Simulation summary

Formula	Theory	Shortest interfacial Si–Ta bond, adsorbate Si to surface Ta [angstrom]	d_F–Si of the adsorbed species [angstrom]	d_Si–Cl of the adsorbed species [angstrom]
SiCl2F adsorbed on Si-terminated TaSi2(10-12)	rev-vdW-DF2	2.63	1.62	2.11